Computed values

At the DFT (LDA) level, KWN2F (No. 123) (on the lattice of RbWN2F) shows a mean density of states in a window of roughly ±0.2 eV centred on EF of 0.345 states/eV per atom.
According to DFT-PBE, Cd6SSe5 (No. 156) has a cell length a of 4.343 Å, a lattice constant c of 21.27 Å, a density ρ of 5.265 g/cm3 and an average distance from each atom to its closest neighbor of 2.646 Å.
At the PBE0 level, ordered In0.5Ga0.5As (No. 156) shows a calculated Eg of 1.00 eV. Experimentally, In0.5Ga0.5As (alloy, F-43m) has a band gap of 0.75 eV.
At the MACE-MPA-0 (machine-learned potential) level, SrPbSn2O6 (strontium lead tin oxide) (No. 123) (remark: without LO-TO splitting) shows a top zone-centre optical mode of 705 1/cm.
At the DFT-PBEsol level, NaLi2H3 (sodium lithium hydride) (No. 164) (-1% uniaxial strain along [11-20]) shows a frequency of the lowest Γ-point optical mode (negative values denote imaginary frequencies) of 160.3 1/cm and a mean electronic dielectric constant ε∞ of 3.924.
According to DFT-PBE, intermetallic YMnAu2Sn (No. 136) has a total magnetic moment per atom of 0.81 Bohr magnetons per atom.
At the DFT-r2SCAN level, SnSi5C6 (No. 5) (at 15 GPa) shows a calculated Eg of 1.72 eV.
According to PET-OMat-S (machine-learned potential), HfMnSi2 (hafnium manganese silicide) (No. 31) has a frequency of the lowest Γ-point optical mode (negative values denote imaginary frequencies) of 115.8 1/cm.
According to rigid-ion Morse (force field), Cu2MgSiO4 (P-3m1) (remark: without LO-TO splitting) has a top zone-centre optical mode of 1090 1/cm.
According to DFT (LDA), niobia (No. 25) (-1% biaxial strain in the (010) plane) has an electron effective mass of 0.52 m₀. Experiment gives Nb2O5 (α) an electron mass of 4 m_e (oxygen-deficient, n-type, Seebeck effect).
At the DFT-r2SCAN level, NiAuSn2 (P-3m1) shows a calculated Eg of 0.00 eV.
According to MACE-MPA-0 (machine-learned potential), Ba2CaHf3O9 (barium calcium hafnium oxide) (No. 123) has a formation enthalpy of -3.49 eV/atom.
According to DFT-PBE, ZrGeSi2O8 (No. 156) (remark: doubtful: it includes the strain energy of another functional's geometry) has a formation enthalpy of -2.45 eV/atom.
According to PBE+U, TiMn5O8 (titanium manganese oxide) (No. 12) has a cell length a of 19.99 Å, a b lattice parameter of 6.361 Å, a lattice constant c of 5.376 Å and an interaxial angle β in the conventional cell of 101.2 deg.
At the PBEsol+SOC level, Pb3SSe2 (P-3m1) shows a mean density of states in a window of roughly ±0.2 eV centred on EF of 0.369 states/eV per atom.
At the DFT-PBE level, Cs2LiInCl6 (cesium lithium indium chloride) (No. 123) (+1.6% biaxial strain in the (001) plane) shows an electron effective mass of 0.65 m₀.
According to SevenNet-l3i5 (machine-learned potential), Zr3SiC4 (No. 215) has a polycrystalline P-wave velocity of 6.322 km s⁻¹, a speed of sound (shear waves, polycrystal) of 2.823 km s⁻¹ and a ΘD (elastic) of 381.8 K.
At the DFT-r2SCAN level, ordered Ge0.4Si0.6 (No. 44) (+1% uniaxial strain along [001]) shows a longest Si bond length in the first coordination shell of 2.404 Å and a ⟨ε⊥⟩ of -0.253 %.
According to PET-MAD-S 1.6+D3(BJ) (machine-learned potential), KScF4 (I-4m2) has a frequency of the lowest Γ-point optical mode (negative values denote imaginary frequencies) of -161.2 1/cm.
According to DFT-PBEsol, a sheet of Sb2Se2Te (remark: doubtful) has a valence band maximum below the vacuum level of 5.47 eV.
According to MACE-MPA-0 (machine-learned potential), Bi2IrMnO6 (bismuth iridium manganese oxide) (No. 99) (remark: doubtful: it relaxed to a cell whose proportions differ from the given one's by over 8%) has a frequency of the lowest Γ-point optical mode (negative values denote imaginary frequencies) of -114.1 1/cm.
According to DFT-r2SCAN, ordered Na0.5Li0.5O (No. 194) (remark: doubtful) has a direction-averaged hole mass mh (harmonic mean) of 2.329 m₀.
At the DFT-PBE level, AgAlSeS (No. 24) (-3% biaxial strain in the (001) plane) shows a calculated Eg of 1.52 eV.
At the revTPSS level, BaPbN2C2S2Cl2 (Pm) (-2.4% uniaxial strain along [010], other dimensions held) shows a calculated Eg of 3.06 eV.